Si–Si bond-breaking reaction of NH$_4$⁺/F⁻ with SiH$_2$F-SiH$_3$, a cluster model for silicon, in water, with 3 extra water molecules treated explicitly, 1 mol L⁻¹ preassembled etchant, via an associative pathway / DLPNO-CCSD(T)/CBS//B3LYP-D4 plus ωB97M-V/SMD solvation (remark: this method missed its lab check) / largest free energy barrier at 25 °C measured from the reactants or any preceding minimum 71.4 kJ mol⁻¹ / log₁₀(k$_{TST}$/s⁻¹) per bond (25 °C, [preassociated etchant] = 1 M) 0.3
a-Ga-Zn-O (cation ratio Ga:Zn = 2:1), Zn atom (bonded to 4 O; 3.18 Å from the defect) at an O vacancy holding one H (charge +1; as H on metal; the missing O was bonded to 2 Ga and 1 Zn; nearest metals Ga at 2.1 Å, Zn at 2.4 Å, Ga at 2.5 Å, Ga at 2.6 Å and Zn at 3.2 Å) / HSE06 on r2SCAN geometries (remark: such values missed their lab check; a learned potential made the glass) / ⁶⁷Zn quadrupolar coupling constant C_Q -15.9 MHz
α-cristobalite SiO$_2$ cut along the (101) plane and hydroxylated to 4.9 Q³ Si–OH groups per nm², etch step (*O)3Zr(OH) + HCl(g) → (*O)3ZrCl + H2O(g) (HCl replacing OH; Zr in place of the reacting Si atom), in-plane cell area of 1.63 nm² / HSE06-D3(BJ)//r2SCAN+rVV10 (remark: not checked against measurements) / adsorption energy ΔE$_{ads}$ of the unreacted species (more negative = more strongly bound) -0.54 eV
isolated Co atom dissolved in low-density a-SiO$_2$, defect charge 0, energetically preferred site of each cell, arithmetic mean over cells / HSE06 on r2SCAN geometries (remark: not checked against measurements; the glass is a bond-switching model) / solution energy (atomic Co reference) -0.33 eV
the reaction Si3H8* → SiH3SiH2SiH2* + H* on Ni-terminated δ-Ni2Si(100) (axes b < a < c) precovered with 2.9 PF3 per nm², 1.05 nm² cell / optB88-vdW//rev-vdW-DF2 (remark: the same calculation in rev-vdW-DF2 missed its lab check on clean surfaces' barriers; the layer rearranges into a higher form than its reference, and a lower one may exist; an adsorbate has partly split) / transition-state energy relative to the separately adsorbed products 0.22 eV
germanium(II) telluride (GeTe) [No. 160], polar rhombohedral phase, uniaxial tensile stress along [2$\bar{1}$$\bar{1}$0], lateral stresses relaxed / r2SCAN (remark: past the first instability in r2SCAN) / volume change at 20% tensile strain 10.8 % / volume change at 22.5% tensile strain 11.8 % / volume change at 25% tensile strain 13.1 % / volume change at 27.5% tensile strain 13.4 %
Cl at the coincidence-site-lattice interface Ru(0001)/β-Si$_3$N$_4$(0001), one solute atom per 1.58 nm², with Si$_3$N$_4$ strained 2.6% and 2.6% to fit a 25:3 surface-cell match at 30° rotation / r2SCAN (remark: this method missed its lab check; an idealized interface, with no sites tried inside the Si3N4; the fracture surfaces are metastable; includes a transfer of charge that parted faces wouldn't have) / Rice-Wang change in work of separation per solute atom, solute on the Si$_3$N$_4$ fracture surface (negative if embrittling) -2.64 eV / solute-induced change in the work of separation per unit area, with the solute left on the Si$_3$N$_4$ fracture surface -0.27 J m⁻²
Pca2₁ ZrO$_2$ with Si on 3.12% and Sn on 3.12% of the cation sites, zero stress, one Zr$_{30}$SiSnO$_{64}$ SQS supercell, coherent switching, oxygen moving across the cation planes, Pbcm pathway / LDA (remark: the same calculation in r2SCAN+rVV10 missed its lab check; real films switch at far lower fields) / E$_c$,int from the path's maximum slope, forward direction 16.3 MV/cm / intrinsic E$_c$ from the steepest slope of the path (backward) 18.0 MV/cm
Ge dangling bond with two Ge and one O back bonds near the Ge(001)/HfO$_2$ interface, 0.4 Å into the Ge from interface 2, the lower (001) face of Ge against HfO2, total charge 0, reaction: Ge-H + H2O → Ge-OH + H2 / HISS (remark: one path at one site in one model; an end point may not be fully relaxed; may include a change elsewhere in the stack; the climb out of an intermediate well exceeds this barrier; more than one step, with one saddle converged; not checked against measurements) / energy of the transition state relative to the final state 0.47 eV
elemental silicon (Si), Pt–Te complex ($\mathrm{Pt_{Si}}$–$\mathrm{Te_{Si}}$), μ$_{tot}$(q = +1) = 1 μB, μ$_{tot}$(q = 0) = 0 μB / r2SCAN (remark: the spin is unsure; this method missed its lab check) / E(+1/0) - E$_{VBM}$ 0.44 eV / E$_{CBM}$ - E(+1/0) 0.33 eV
single rhodium atom on the (111) face of gold / transition-state theory on RPBE with r2SCAN+rVV10's prefactor (remark: the same calculation in r2SCAN+rVV10 missed its lab check on barriers; functionals disagree on its spin) / single-path hopping rate in the most favourable direction at 25 °C 2.6e+10 s⁻¹ / single-path hopping rate in the most favourable direction at 100 °C 6.5e+10 s⁻¹
atomic H adsorbed on Ir(111) precovered with 4.8 I per nm², 1.03 nm² cell / optB88-vdW//rev-vdW-DF2 (remark: the same calculation in rev-vdW-DF2 missed its lab check on clean surfaces) / reaction energy of formation from gaseous H$_2$ -0.45 eV / change in adsorption energy relative to the clean surface (positive = weaker binding) 0.02 eV
H-covered Ge(110) with one adatom bound to each topmost Ge, etch step (*Ge)(*GeH)GeF2 → the surface without it + GeF2(g) (GeF2 leaving; once the site has reacted with 1 HF), in-plane cell area of 1.36 nm² / r2SCAN+rVV10 / Ge-Ge distance at the transition state (a bond that the reaction breaks, shorter of two) 2.83 Å / Ge-Ge distance at the transition state (a bond that the reaction breaks, longer of two) 2.90 Å
atomic H coadsorbed with a pre-existing I adlayer (5.2 atoms nm⁻²) on Si-terminated NbSi$_2$(10$\bar{1}$2), A = 1.53 nm² / rev-vdW-DF2 / minimum bond length from adsorbed-species hydrogen to surface silicon 1.51 angstrom
reactant adduct in the vapor-phase protolysis step Zn(C$_2$H$_5$)(OH) + H$_2$O → Zn(OH)$_2$ + C$_2$H$_6$, spin multiplicity 1 / PBE0-D3(BJ)//ωB97X-D3(BJ) (remark: not checked against measurements) / relative enthalpy at 298 K (vs. separated reactants) -42.3 kJ mol⁻¹
Re at the Rh/TiN coincidence phase boundary with (111) planes facing each other and Ti-terminated TiN, one solute atom per 1.00 nm², with TiN strained -0.4% and -0.4% to fit a 16:13 surface-cell match at 13.9° rotation / RPBE (remark: not checked against measurements; an idealized interface, with no sites tried inside the TiN) / solute binding energy at the most stable site relative to a substitutional site in bulk Rh, negative if bound 0.20 eV
isolated Ir atom dissolved in low-density a-SiO$_2$, defect charge 0, energetically preferred site of each cell, arithmetic mean over cells / r2SCAN+rVV10 on r2SCAN geometries (remark: not checked against measurements; the glass is a bond-switching model) / heat of solution relative to bulk Ir 4.70 eV / solution energy (atomic Ir reference) -2.88 eV
W(110) with 3.5×10¹⁴ cm⁻² F adsorbed on the terrace, etch step *WF5 + *F → WF6(g) (the W is an adatom, and takes F from the terrace), cell area 1.13 nm² / r2SCAN+rVV10 (remark: not checked against measurements) / E$_{rxn}$ to the isolated products 3.90 eV / reaction energy to the most stable adsorbed product state found 1.58 eV / E$_{des}$ of the product from its lowest-energy adsorbed state found 2.32 eV
additional thallium atom in the amorphous Al$_2$O$_3$ matrix, defect charge 0, energetically preferred site of each cell, arithmetic mean over cells / HSE06 on r2SCAN geometries (remark: not checked against measurements; a learned potential made the glass; charge or spin leaves the guest in some cells; an electronic state is unsure) / solution energy (atomic Tl reference) 1.08 eV
aqueous [PtCl(OH)3]²⁻, square planar, singlet / B3LYP-D4/C-PCM with no outer waters / highest ν$_{harm}$ 3786 cm-1
gas-phase dissociative ionization e⁻ + Mo(MeCp)(NO) → Mo(MeCp)⁺ + NO + 2 e⁻ / CCSD(T)//ωB97X-D3(BJ) (remark: not checked against measurements; some of this molecule's thresholds have a large triples correction; a ground state's spin is unsure; spin-contaminated) / thermodynamic threshold (T = 0 K) 9.23 eV
adsorbed iron cluster of 6 atoms on single-layer MoSe$_2$ / r2SCAN+rVV10 (remark: this method missed its lab check; reactions weren't searched for, so a lower one may exist) / ΔE (surface-bond-breaking vs lowest-energy intact configuration) -1.83 eV
m-zirconium(IV) oxide, Ge–Y complex ($\mathrm{Ge_{Zr}}$–$\mathrm{Y_{Zr}}$), charge 0, spin 1/2, about C1 symmetry, nucleus: Ge with 6 O at 1.86 to 2.02 Å, part of the defect, 2.87 Å from the atom with the most spin / PBEsol on HSE06 geometries (remark: a lower, rearranged state exists) / nuclear quadrupole coupling constant C$_Q$ of ⁷³Ge -4.23 MHz / atomic spin population (Voronoi partitioning) -0.004 electrons
bixbyite In2O3 [Ia-3], Si on In's site next to interstitial O, charge +2, C1 symmetry, local vibrational mode: the highest of 5, mainly a stretch of O-O / HSE06 at r2SCAN's lattice (remark: its lab check passed, but had no case like this) / ω$_{harm}$ 1214 cm-1